Mg4NbPd5 (space group P4/mmm)
functional: PET-MAD-S 1.6 (machine-learned potential)
remark: without LO-TO splitting
highest-frequency Γ mode without LO–TO splitting: 305 cm-1

In2ZnAg2S5 (space group Cm, monoclinic)
functional: PET-OMAD-S (machine-learned potential)
remark: without LO-TO splitting
highest-frequency Γ mode without LO–TO splitting: 342 cm-1

Fe3SnGe (space group R-3m)
functional: r²SCAN
remark: doubtful; without LO-TO splitting
highest-frequency Γ mode without LO–TO splitting: 282 cm-1

Ag2AuVS4 (space group I-42m)
functional: MACE-MPA-0 (machine-learned potential)
remark: without LO-TO splitting
highest-frequency Γ mode without LO–TO splitting: 359 cm-1